the aqueous cleavage of the Si-N bond of SiF-NH at a corner of the cage Si4(NH)6, whose other corners bear H (a cluster model of silicon nitride) by HF2⁻, 3 further explicit waters, etchant at 1 mol/L, associative path; PBE0-D3(BJ)/SMD//B3LYP-D4 (remark: this method missed its lab check); Gibbs energy change ΔG for forming the prereaction complex from the separated reactants at 25 °C: 22.4 kJ mol⁻¹; Gibbs free energy difference ΔG at 25 °C of transition state 1 (Si-F formation accompanied by H transfer) with respect to the sum of the isolated reactants: 39.9 kJ mol⁻¹; Gibbs free energy of the first intermediate (adduct) relative to the separated reactants at 25 °C: -22.8 kJ mol⁻¹; ΔG(IM2) relative to isolated reactants (adduct, T = 25 °C): -25.2 kJ mol⁻¹; G(TS2) − G(separated reactants) for the Si–N bond-breaking step at 25 °C: -19.3 kJ mol⁻¹; product-complex free energy at 25 °C, referenced to the free reactants: -93.1 kJ mol⁻¹
one N atom replacing one O atom in amorphous Ga-Zn oxide (Ga:Zn atomic ratio 5:1), O site, d(O–Ga) = 1.81, 1.84 Å and d(O–Zn) = 2.08 Å in the pristine structure, EF = E_CBM, chemical potentials from ½N2 and ½O2; HISS (remark: a learned potential made the glass; not checked against measurements, and a related check on crystals missed; a single hole may be bound too weakly; one site in one model); energy required to form the defect in charge state 0: 4.78 eV
CHCHCHC(ads) → CHCHCC(ads) + H(ads) on IrAl(110) with mixed Al/Ir termination; rev-vdW-DF2; C–H distance in the transition state, breaking bond: 1.49 Å; ν_imag of the transition state (magnitude, slab frozen): 1307 1/cm; total net Bader charge of the adsorbed species in the TS geometry: -1.14 e; ZPE(TS) − ZPE(reactant state): -0.18 eV
SiHMe3 adsorbed on W(110), with half a layer of O in threefold hollows (2×1), coverage 0.88 per nm², intact; r2SCAN+rVV10; adsorbate charge state from Bader charge analysis (net charge, electron gain negative): 0.11 e; work function change upon adsorption: -0.92 eV
bare Ru(0001) surface, tetrakis(tert-butoxo)hafnium adsorbed on a full inhibitor layer of aniline (bound by aniline → C6H6N* + ½ H2; 1.9 per nm²), slab cell with a surface area of 1.57 nm²; transition-state theory on optB88-vdW//r2SCAN+rVV10 (remark: not checked against measurements; with estimated vibrations); Arrhenius E_des for intact molecular desorption at 250 °C: 1.54 eV; log10 of the rate coefficient for molecular desorption in s⁻¹ at 150 °C: 3.8; log10 of the rate coefficient for molecular desorption in s⁻¹ at 250 °C: 7.3; log10 of the rate coefficient for molecular desorption in s⁻¹ at 350 °C: 9.7
clean GaAs (110), reaction Si (adatom) + Ga (top layer) → Si (top layer) + Ga (adatom) (incorporation of an adatom), lateral cell area of 1.35 nm²; r2SCAN+rVV10 (remark: not checked against measurements); incorporation energy (negative if favourable): -0.80 eV
a single Mo adatom on one layer of pseudomorphic Co on Cu(111); transition-state theory on RPBE with PBEsol's prefactor (remark: not checked against measurements; the added element's arrangement is assumed); surface-diffusion hop rate per path, lowest-barrier direction, 25 °C: 7.7e+06 s⁻¹; surface-diffusion hop rate per path, lowest-barrier direction, 100 °C: 1.1e+08 s⁻¹; surface-diffusion hop rate per path, lowest-barrier direction, 250 °C: 2.1e+09 s⁻¹; surface-diffusion hop rate per path, lowest-barrier direction, 400 °C: 1.1e+10 s⁻¹
diffusion of the Ni vacancy along the Σ5 (210)[001] symmetric tilt grain boundary in CsCl-type NiAl; PBEsol (remark: not checked against measurements); migration energy barrier in the [001] direction: 0.29 eV; migration energy barrier in the [1-20] direction: 1.98 eV; lowest-direction migration energy relative to bulk: -2.35 eV; migration barrier in the easiest direction minus the bulk's, plus the segregation energy: -2.38 eV
amorphous InGaZnO_x (In/Ga/Zn molar ratio 5/1/3), O atom (bonded to 2 In and 2 Zn; 3.15 Å from the defect) at an O vacancy (charge 0; the missing O was bonded to 3 In; nearest metals In at 2.0 Å, Zn at 2.2 Å, In at 2.4 Å, In at 2.5 Å and In at 2.9 Å); r2SCAN (remark: not checked against measurements; a learned potential made the glass; the structure isn't a minimum in HSE06; it may ionize in a larger cell; with the core hole its sign may differ); initial-state O 1s core-level binding energy shift relative to the O average in the defect-free film: 0.04 eV; initial-state O 1s core-level binding energy shift relative to the same atom in the defect-free structure: 0.01 eV
gaseous ZrHF2, name: difluorohydridozirconium; ωB97M-V//ωB97X-D3(BJ); Zr(4d) character of the hole left by vertical ionisation: 64 %; Zr(5s) character of the hole left by vertical ionisation: 30 %; portion of the vertically ionised orbital falling outside the shells occupied in the free atoms: 4 %; rms radius of the hole orbital for vertical ionization: 1.6 Å
clean RuAl(110) slab, surface Ru atom (bonded to 6 Al and 4 Ru, and to N of the adsorbate; 0.2 Å above the adsorbate-free surface's top heavy atom) beside intact adsorbed HNEtMe, surface coverage 1.00 nm⁻²; r2SCAN+rVV10; distance from Ru to its nearest bonded Al neighbour: 2.58 Å; maximum bond distance r_max(Ru–Al): 2.67 Å; smallest bonded Ru–Ru distance: 2.98 Å; longest Ru–Ru bond length: 3.09 Å; Ru–N(ads) bond length: 2.28 Å
Ni (Fm-3m), solute Cd on the (111) surface, stepped (557) without reconstruction, close-packed A step with fourfold microfacet, 12.0 Å terrace width, 7.3 Å of step per Cd; RPBE on rescaled PBEsol geometries (remark: not checked against measurements); step-edge binding energy Eb (most favourable terrace site to most favourable step site, positive for attraction to the step): 0.38 eV; shift in step-edge energy per unit length for terrace-to-step transfer of cadmium: -50 meV/Å; log10 of the step-to-terrace site occupancy ratio (most stable site of each, dilute Boltzmann estimate at 25 °C): 6.4; log10 of the step-to-terrace site occupancy ratio (most stable site of each, dilute Boltzmann estimate at 200 °C): 4.0; log10 of the step-to-terrace site occupancy ratio (most stable site of each, dilute Boltzmann estimate at 400 °C): 2.8